a-In-Zn-O (cation ratio In:Zn = 5:1), O atom (bonded to 3 In and 1 Zn; 3.46 Å from the defect) at an O vacancy holding two H (charge +2; as one H on metal and a hydroxyl; the missing O was bonded to 4 In and 1 Zn; nearest metals Zn at 2.0 Å, In at 2.3 Å, In at 2.6 Å, In at 2.7 Å and In at 2.8 Å)
functional: r²SCAN
remark: such values missed their lab check; a learned potential made the glass
oxygen-17 quadrupolar coupling C_Q: -3.23 MHz
quadrupole asymmetry parameter η: 0.73

gas-phase reaction HfCp2Cl2 + cyclo[OSiH2OSiH2] → Hf(OSiH2OSiH2Cl)Cp2Cl, second reactant: a molecular model of a siloxane ring of two Si; surface modeled: silica
functional: PBE0-D3(BJ)//ωB97X-D3(BJ)
remark: not checked against measurements
activation enthalpy ΔH‡ at 298 K for the singlet pathway from isolated reactants: -20.7 kJ mol⁻¹

polar orthorhombic (Pca21) ZrO2 with Nb on 3.12% of the cation sites and N on 1.56% of the anion sites, stress-free, one quasi-random Zr31NbO63N cell, uniform polarization reversal through the tetragonal structure
functional: r²SCAN
remark: not checked against measurements
ferroelectric switching barrier: 37.7 meV per formula unit
total energy change on polarization reversal with the dopant configuration frozen: -0.2 meV per formula unit
½ΔP on switching, c-axis component: 51.3 μC cm⁻²

a-Ga-Zn-O (cation ratio Ga:Zn = 5:1), O atom (neighbours Ga at 1.84 Å (which has 4 O), Ga at 1.88 Å (3 O), Ga at 1.93 Å (5 O); 2.98 Å from the defect) at an O vacancy (charge +1; the missing O was bonded to 3 Ga; nearest metals Ga at 1.7 Å, Ga at 1.8 Å, Ga at 2.3 Å, Ga at 3.4 Å and Ga at 3.4 Å)
functional: r²SCAN
remark: not checked against measurements; a learned potential made the glass; this form is never the stable one in HSE06
isotropic hyperfine interaction constant of the ¹⁷O nucleus: -66.5 MHz
principal ¹⁷O HFCC (smallest in magnitude): -55.3 MHz
¹⁷O HFC tensor principal value of intermediate magnitude: -55.8 MHz
¹⁷O hyperfine tensor eigenvalue of greatest magnitude: -88.4 MHz

one additional Cl atom incorporated in an amorphous Ti35Si22N43 matrix, in one cell, at the highest saddle of the easiest endless path, with nearby atoms Ti 2.37, Ti 2.38, N 2.42, N 2.42, Ti 2.44, N 2.49, Ti 2.55 Å away, without zero-point energy
functional: r²SCAN
remark: not checked against measurements; a most stable site has a host atom moved to another place, and a lower one may have been missed; for H in metallic glasses such barriers are mostly above the measured ones; a learned potential made the glass
activation energy for diffusion: 3.71 eV

dissociation of adsorbed SiClOCH3 into adsorbed CH3O and SiCl on the Si-terminated NbSi2(10-12) surface
functional: rev-vdW-DF2
remark: not checked against measurements
energy change of the surface reaction, each species adsorbed on its own: -0.59 eV

isolated slab with 16 metal-atom layers built from bulk ferroelectric Pca21 ZrO2 in the (011) orientation, c as the polar axis, unpassivated, surface polarity assigned as cleaved
functional: r2SCAN+rVV10
remark: this method missed its lab check; the film left that phase as it relaxed, and what it became depends on the search
interlayer relaxation between cation layers 1 and 2 relative to the bulk (numbered from the positive polar surface): -36.4 %
interlayer relaxation between cation layers 2 and 3 relative to the bulk (numbered from the positive polar surface): 38.8 %
interlayer relaxation between cation layers 3 and 4 relative to the bulk (numbered from the positive polar surface): -26.7 %
interlayer relaxation between cation layers 4 and 5 relative to the bulk (numbered from the positive polar surface): 30.1 %
interlayer relaxation between cation layers 5 and 6 relative to the bulk (numbered from the positive polar surface): -22.6 %
interlayer relaxation between cation layers 6 and 7 relative to the bulk (numbered from the positive polar surface): 26.5 %

alpha-alumina (R-3c, #167), Rh in an interstitial position (Rh_{i}), spin state with total moment 0 μB for defect charge +3 and 1 μB for defect charge +2, metastable form of the defect at charge +3
functional: r²SCAN
remark: such values missed their lab check
Franck–Condon energy EFC in final charge state +3, from the ground-state geometry of initial charge state +2: 1.52 eV
Huang–Rhys factor in charge state +3, starting from the geometry of charge state +2: 19
effective harmonic phonon energy of the q = +3 potential energy curve in the +3/+2 configuration coordinate diagram: 71 meV
Franck–Condon energy EFC in final charge state +2, from the ground-state geometry of initial charge state +3: 1.61 eV
Huang–Rhys factor in charge state +2, starting from the geometry of charge state +3: 21
effective harmonic phonon energy of the q = +2 potential energy curve in the +3/+2 configuration coordinate diagram: 69 meV